We ran mBEEF on TiSnTe4 (space group Cmc2_1, No. 36) (remark: doubtful: it includes the strain energy of another functional's geometry) and found that its formation energy per atom is -0.42 eV per atom.

We ran PET-OMAD-S (machine-learned potential) on CsGeBiBr6 (space group P312) and found that its formation energy per atom is -1.06 eV per atom.

When Sr2RuPbO6 (space group P4/mmm, No. 123) is calculated with SevenNet-l3i5 (machine-learned potential), the formation energy per atom is -1.64 eV per atom.

When MoPd3Si2 (space group P4/mmm, No. 123) is calculated with DFT (r2SCAN), the formation energy per atom is -0.13 eV per atom.